Computed values

Compound, Symmetry, Functional, Cell volume per atom [Å³ per atom]
rhombohedral CePmN2, "R-3m, no. 166", DFT-r2SCAN, 16.4
monoclinic Nb2PdS6, "C2/m, no. 12", r²SCAN+rVV10, 20.1
triclinic La24V7O45(BO3), "P1, no. 1", DFT-HSE06, 15.9
hexagonal Mo3ReC2, "P-6m2, no. 187", DFT-r2SCAN, 12.0
orthorhombic BaTiNb2Ge2Sb2, "Fmmm, no. 69", r²SCAN+rVV10, 23.3
HfSnO4, Amm2, DFT-r2SCAN, 12.3
trigonal Y4ScN4F2, "P-3m1, no. 164", r²SCAN+rVV10, 13.7
orthorhombic Cs2HfO3, "Cmcm, no. 63", r²SCAN+rVV10, 21.0
KZr3O2N2, P63/mmc, DFT-r2SCAN, 13.1
tetragonal CaMgCd2Te4, "I-4, no. 82", DFT-r2SCAN, 37.0
trigonal TiSeS, "P-3m1, no. 164", r²SCAN+D4, 21.0
rhombohedral Li2Ni6O7, "R-3m, no. 166", r²SCAN+U+rVV10, 8.8
tetragonal KPt4CdSi2, "I-42m, no. 121", DFT-r2SCAN, 24.5
TaNi5PoSe, Cmmm, r²SCAN+rVV10, 16.1
trigonal ordered Ge0.125Si0.875O2, "P3_121, no. 152", DFT-r2SCAN, 12.7
NiCu17P9, I-4m2, DFT-r2SCAN, 13.4